Simulation summary

formula; symmetry; case; functional; remark; result
a-InGaZnO4 obtained at a quenching rate of 270 K ps⁻¹; -; "In atom (bonded to 4 O; 3.71 Å from the defect) at an O vacancy (charge +2; the missing O was bonded to 1 In, 2 Ga and 1 Zn; nearest metals Ga at 2.1 Å, In at 2.2 Å, Ga at 2.3 Å, Zn at 2.4 Å and Ga at 3.6 Å)"; DFT (r2SCAN); "such values missed their lab check, which had only other elements; a learned potential made the glass"; "quadrupole coupling C_Q of ¹¹⁵In 213 MHz; field-gradient asymmetry η 0.63"
β-Si3N4(0001) with 6.0 OH and 6.0 NH per nm²; -; inhibitor layer of trimethoxy(propyl)silane (bound by Si(nPr)(OMe)3 + H* → SiC5H13O2* + CH4O), 1.50 nm² cell, 0.7 molecules per nm²; r2SCAN+rVV10; "the slab has a lower form; this layer may not form"; "fraction of the surface covered by the molecules' van der Waals spheres 0.33; diameter of the widest opening 8.5 Å; mean height of the molecules' top atoms above the surface 3.6 Å"
amorphous SiO2 with 4.1 OH per nm², carrying the product of O-H* + Ru(C6H6)(chd) → O-Ru(C6H6)(chd·H)*; -; H2 adsorbed, supercell area 1.45 nm², p_gas = 10 Pa; transition-state theory on HSE06-D3(BJ)//r2SCAN+rVV10; "not checked against measurements; one patch of a glass that a learned potential made; the precursor's own reaction is doubtful; the reference surface relaxed to a lower form; the slab has a lower form"; log10 of the equilibrium fractional coverage by the intact molecule, ignoring reactions (250 °C) -8.1
Pt(111) with 8.4 F per nm² on its terrace; -; etch step *PtF3 + *F → PtF4(g) (the Pt is an adatom, and takes F from the terrace), 1.07 nm² cell; RPBE//r2SCAN+rVV10; "not checked against measurements; its electronic state is in doubt; the open-shell product is less sure"; reaction energy (to the separated products) 0.05 eV
gaseous GaCl3(C2H4); -; name: trichloro(ethylene)gallium; ωB97M-V//ωB97X-D3(BJ); DFT may falsely share the charge between the ion's pieces; change in the cation's energy on relaxing from the neutral's geometry (the cation is in loosely held pieces) -1.24 eV
Cu (111), bare; -; reaction AlMe2(OiPr) → AlMe2* + OiPr* (AlMe2(OiPr) = isopropoxodimethylaluminium), supercell area 0.88 nm², p_gas = 10 Pa; transition-state theory on r2SCAN+rVV10; "this method missed its lab check on sticking probabilities; the product can fall back, so it assumes a further step that takes 1 s; with estimated vibrations"; "log10 of the net rate per site in s⁻¹, ignoring competing reactions (150 °C) -7.5; log10 of the net rate per site in s⁻¹, ignoring competing reactions (250 °C) -6.2; log10 of the net rate per site in s⁻¹, ignoring competing reactions (350 °C) -7.0; log10 of the net rate per site in s⁻¹, ignoring competing reactions (450 °C) -8.0"
gas-phase reaction Ba(OiPr)2 → Ba(OiPr) + OiPr; -; -; a collision-limit estimate on PBE0-D3(BJ); not checked against measurements; "log10 of an upper bound on the high-pressure rate constant in s⁻¹ (200 °C) -22.9; log10 of an upper bound on the high-pressure rate constant in s⁻¹ (300 °C) -15.6; log10 of an upper bound on the high-pressure rate constant in s⁻¹ (400 °C) -10.5"
Ca2MgPd2; Immm, orthorhombic; grain-boundary-free, perfectly rough surfaces (p = 0), orientationally averaged; RPBE + a Boltzmann size-effect model; "not checked against measurements; its bulk resistivity comes from a calculation that missed its lab check"; "square-wire resistivity at 295 K (5 nm wide) 37.3 μΩ cm; square-wire resistivity at 295 K (10 nm wide) 22.1 μΩ cm; square-wire resistivity at 295 K (20 nm wide) 14.3 μΩ cm; square-wire resistivity at 295 K (50 nm wide) 9.58 μΩ cm"
butanal adsorbed on hydroxylated monoclinic HfO2(-111), with 2.3 terminal OH and 2.3 bridging OH per nm²; -; molecular adsorption, coverage 0.76 nm⁻²; r2SCAN+rVV10 in VASP; "not checked against measurements; a bond of the surface opens"; adsorption energy (negative if bound) -1.57 eV
O-precovered Ru(0001) (0.25 ML, hcp sites, 2×2); -; "N atom (bonded to 2 C and Hf; one of 2 alike) of intact adsorbed HfCp(NMe2)3, coverage 0.99 × 10¹⁴ cm⁻²"; r2SCAN on r2SCAN+rVV10 geometries; the hole is probably overscreened in this small cell; "Bader charge of N (with the core hole, counting its charge) -1.18 e; adsorbate's gain of Bader electrons with the core hole (which overstates the charge transfer) 0.59"
clean InN(10-10); -; "reaction H2O(g) → OH* + H* (dissociative adsorption; OH goes to the In atom and H to the N atom) at two bonded surface atoms (bare In and bare N), 1.61 nm² cell"; r2SCAN+rVV10; -; "length of the new O-In bond in the product 2.01 Å; length of the new H-N bond in the product 1.02 Å"
oxidation of the Si–H bond in the silicon cluster model SiH(SiH3)2–H by HO2⁻ in aqueous solution; -; 1 further explicit water, etchant at 1 mol/L, multistep oxidation; ωB97M-V/C-PCM//B3LYP-D4; "this method missed its lab check; the change with temperature is unreliable; probably too high, as this functional overestimates saddles with a long O-O bond; with so few waters the separated reactants lie too high, so the etchant seems too reactive"; log10 of the Eyring rate per bond in s⁻¹ (80 °C, 1 mol/L of etchant) 3.3
interstitial O in amorphous In-Ga oxide (In:Ga = 1:2); -; at a site where it rests at charge 0 as a peroxide ion, with O bonded to Ga at 1.95 Å, In at 2.25 Å, and O bonded to Ga at 1.97 Å, In at 2.30 Å; HSE06 (relaxed in HSE06); "a learned potential made the glass; not checked against measurements, and a related check on crystals missed; the RPA puts such levels lower in energy; one site in one model; includes a lasting rearrangement of the glass"; transition level below conduction band (0/-2) 1.24 eV
bare (110)-oriented molybdenum surface; -; "C atom (bonded to 3 H and C; one of 3 alike) of intact adsorbed AlEt3, coverage 0.89 × 10¹⁴ cm⁻²"; r2SCAN on r2SCAN+rVV10 geometries; at best metastable, as a reacted form is lower; "Bader charge of C (ground state) 0.00 e; Bader charge of C (with the core hole, counting its charge) -1.10 e; adsorbate's gain of Bader electrons with the core hole (which overstates the charge transfer) 0.57"
gas-phase reaction SbMe3 + H2O → SbMe2(OH) + CH4; -; -; r2SCAN-D4//PBE0-D3(BJ); not checked against measurements; reaction enthalpy at 298 K -50.6 kJ/mol
Si dangling bond (backed by two Si and one O) with added H near the interface of HfO2/nitrided SiO2 on Si(001); -; d = 0.4 Å into Si, interface 4: lower Si(001)/SiO2; DFT (r2SCAN); "one site in one model; this method missed its lab check"; "Si-H bond length (charge state 0) 1.486 Å; harmonic Si-H stretch wavenumber (charge state 0) 2189 cm-1; anharmonic Si-H stretch wavenumber (charge state 0) 2120 cm-1; harmonic Si-D stretch wavenumber (charge state 0) 1575 cm-1; anharmonic Si-D stretch wavenumber (charge state 0) 1539 cm-1"
reaction WOCl4(g) + 5/3 Si3H8(g) → WSi2(s) + 2 SiCl2(g) + SiO(g) + 20/3 H2(g); -; -; optB88-vdW//rev-vdW-DF2; this method missed its lab check, putting depositions too far uphill; "electronic reaction energy 1.18 eV; reaction free energy with each gas at 1 bar (200 °C) -3.05 eV; reaction free energy with each gas at 1 bar (300 °C) -3.84 eV; reaction free energy with each gas at 1 bar (400 °C) -4.64 eV"
H adsorbed on clean Si(111)-2×2 (adatom and rest-atom structure), 3.9 atoms/nm²; -; removal of one surface atom as SiH(g), 1.53 nm^2 surface supercell; RPBE//r2SCAN+rVV10; "not checked against measurements; an upper bound"; removal energy (at the easiest site found, with any ligands taken from the surface) 4.45 eV
clean (100)-oriented TiN surface; -; "tricarbonyl(2,3-dimethylbutadiene)ruthenium adsorbed on a full inhibitor layer of butylphosphonic acid (bound by BuPO3H2 → PC4H10O3* + ½ H2; 5.6 per nm²), simulation cell cross-section 1.78 nm²"; transition-state theory on optB88-vdW//r2SCAN+rVV10; "not checked against measurements; with estimated vibrations"; log10 of the rate constant of molecular desorption in s⁻¹ (150 °C) 12.5
(111)-oriented CoSi2 with a bare surface ending in the atomic planes Si, Co, Si; -; O atom (bonded to C, and to Si of the surface) of intact adsorbed COS, coverage 0.91 × 10¹⁴ cm⁻²; r2SCAN+rVV10; at best metastable, as a reacted form is lower; "bond length O-C 1.31 Å; bond length O-Si (to the surface) 1.78 Å; height above the adsorbate-free surface's top heavy atom 1.6 Å"
amorphous Al2O3 with 7.2 OH per nm²; -; reaction O-H* + Si3H8 → O-SiH(SiH3)2* + H2, 1.11 nm² cell, gas at 10 Pa; transition-state theory on HSE06-D3(BJ)//r2SCAN+rVV10; "not checked against measurements; one patch of a glass that a learned potential made; other bonds change too; the slab has a lower form"; "Arrhenius activation energy of desorption of the gaseous product (250 °C) 0.04 eV; log10 of the rate constant of desorption of the gaseous product in s⁻¹ (250 °C) 12.9"
Al(CH3CH(CH2)CH3)I* → AlI* + CH3CH(CH2)CH3* on the Al/Sc-terminated Al3Sc(111) surface; -; -; optB88-vdW//rev-vdW-DF2; the same calculation in rev-vdW-DF2 missed its lab check; activation barrier from the adsorbed reactant 1.24 eV
Hacac adsorbed on Co/Si-terminated CoSi(100); -; Hacac: acetylacetone (enol); RPBE//rev-vdW-DF2; the same calculation in rev-vdW-DF2 missed its lab check; "adsorption energy (negative if bound) -0.10 eV; formation energy (against CH4(g), H2O(g) and H2(g)) 6.02 eV"
Y in place of Hf paired with a vacancy of O at the head-to-tail 90° domain wall on (011) in polar orthorhombic (Pca21) HfO2; -; a twin that exchanges b and c, by the operation (a,c,b), charge +1, defect at (0.5, 0, 0.5) and (0.25, -0.25, 0.75) of the non-polar parent's cell, 3-fold O site, one defect per 74 Å² of wall, wall moving with oxygen staying in its cation tetrahedron; PBEsol on r2SCAN+rVV10 geometries; not checked against measurements; barrier for the same area of wall without the defect 0.079 eV
hexagonal lanthana; P-3m1, trigonal; N_O-V_O associate, most stable geometry for each charge state; hybrid DFT (HSE06); not checked against measurements; "relaxation volume (charge +1, Fermi level at the valence band top) 4.1 Å³; relaxation volume (charge +1, Fermi level at the conduction band bottom) 4.9 Å³; slope of the formation energy with tensile biaxial strain in the (001) plane (charge +1, Fermi level at the valence band top) 17 meV/%; slope of the formation energy with tensile strain under uniaxial stress along [100] (charge +1, Fermi level at the valence band top, minimum over orientations) -8 meV/%; slope of the formation energy with tensile strain under uniaxial stress along [100] (charge +1, Fermi level at the valence band top, maximum over orientations) 8 meV/%"
reaction VI4(g) + e⁻ → VI3⁻(g) + I(g); -; -; PBE0-D3(BJ)//ωB97X-D3(BJ); not checked against measurements; thermochemical threshold energy at 0 K -1.57 eV
neon–niobium neutral-atom pair in isolation; -; unrestricted formalism, lowest electronic state obtained; scalar-relativistic r2SCAN; -; "net number of unpaired spins (0.2 Å apart) 1; net number of unpaired spins (0.25 Å apart) 1; net number of unpaired spins (0.3 Å apart) 1; net number of unpaired spins (0.35 Å apart) 1; net number of unpaired spins (0.4 Å apart) 1; net number of unpaired spins (0.45 Å apart) 1"
gas-phase reaction LaCp3(NMe3) → LaCp3 + NMe3; -; -; ωB97M-V//PBE0-D3(BJ); not checked against measurements; "bond dissociation enthalpy at 298 K 81.3 kJ/mol; Gibbs energy of reaction at 298 K and 1 bar 30 kJ/mol; Gibbs energy of reaction at 500 K and 1 bar -6 kJ/mol; Gibbs energy of reaction at 700 K and 1 bar -40 kJ/mol"
chlorine at the coincidence-lattice interface of rhodium (111) with the oxygen-terminated (0001) face of α-quartz SiO2; -; substitutional at the most loosely packed Rh site, 0.81 nm² per solute, 13:4 supercell matching, rotation 13.9°, in-plane strain in SiO2 of -1.5% and -1.5%; DFT (r2SCAN); "not checked against measurements; an idealized interface, with no sites tried inside the SiO2; a lower, rearranged form isn't counted"; segregation energy from a substitutional site in bulk Rh (negative if bound) -3.00 eV
platinum silicide; Pnma, orthorhombic; Pt lattice sites left vacant at random, mean over directions with stationary atoms, defect-to-lattice-site ratio 12.0:100, or 24% of the platinum positions; PBEsol + Kubo-Greenwood; "not checked against measurements; the perfect host distorts too; part may come from the host's own distortion; a cell changed shape, which a film might not allow"; "residual resistivity 197 μΩ cm; residual resistivity per defect concentration 16 μΩ cm per % of sites"
Ti-doped antipolar orthorhombic Pbca HfO2 with 6.25% of the cation sites occupied by Ti; -; zero stress, one Hf30Ti2O64 special quasirandom structure (SQS); r2SCAN+rVV10; -; volume per cation site 32.56 Å³
polar Pca2₁ Hf0.5Zr0.5O2 containing Y on 6.25% of cation sites together with compensating O-site vacancies on 1.56% of O sites; -; single-domain (001) epitaxial film at +2% in-plane biaxial strain, single Hf15Zr15Y2O63 SQS, 1 ∥ long axis, 3 ∥ polarization defined relative to the fluorite phase; r2SCAN+rVV10; -; "clamped-ion piezoelectric constant e33 0.55 C/m²; internal-strain part of the piezoelectric constant e33 -2.54 C/m²; clamped-ion elastic constant C33 410 GPa"